First-principles data

Task: estimate the r2SCAN+rVV10 result for CoSe (P63mc).
Answer: formation energy -0.25 eV/atom
Measurements on CoSe (P63/mmc) find a formation enthalpy of -14.6 kcal/mol (298 K).

Q: What does r2SCAN+rVV10 give for CsPaS₃ (Pm3̄m)?
A: The calculated Eg^dir is 1.46 eV.

Q: What does PBEsol give for Li₃ZnScS₄ (Pm)?
A: The magnetization M is 0.00 μ_B/atom.

Task: estimate the r2SCAN+D3 result for Mg(OH)Br (P6₃mc).
Answer: magnetization M 0.00 μ_B/atom

Q: What does r²SCAN give for Li₂CuSb (F4̄3m)?
A: The density ρ is 5.30 g/cm³ and the cohesive energy Ec is 2.87 eV/atom.

Task: estimate the r²SCAN result for Mn₂SiO₅ (C2/c).
Answer: mean atomic volume 11.2 Å³/atom

Q: What does HSE06 give for Ba₂BiAt (P6₃/mmc)?
A: The calculated bandgap energy is 1.55 eV.

Task: estimate the r2SCAN+rVV10 result for NaU2Br6 (P-3).
Answer: magnetization M 0.78 μ_B/atom

Q: What does r2SCAN+U give for Na₄FeO₂F₃ (P2₁/m)?
A: The formation energy is -2.45 eV/atom.

Q: What does PBE give for Li₅BrCl₄ (Cmc2₁)?
A: The formation energy is -1.81 eV/atom.

Task: estimate the r²SCAN result for Pd₂ZnAs (Cmcm).
Answer: mean atomic volume 15.6 Å³/atom

Q: What does r2SCAN+rVV10 give for K₂TiN₂ (Ibam) (no spin)?
A: The formation energy is -0.90 eV/atom.